## reaction SiBr* + H* → HBr* + Si* on Si-terminated C49-TiSi2(021) (axes a < c < b)
r²SCAN+rVV10//rev-vdW-DF2 results
remark: not checked against measurements
reaction energy (each species adsorbed separately): 1.68 eV